Calculated properties

According to TASK, Ti_In near the a-HfO2/a-In2O3 interface (depth in a-In2O3 = 3.0 Å, relative to interface 1) (remark: one site in one model; a metastable level in HSE06; the glass itself may hold the carrier) has a thermodynamic transition level ε(+2/+1) relative to the valence band maximum of amorphous In2O3 of 0.21 eV.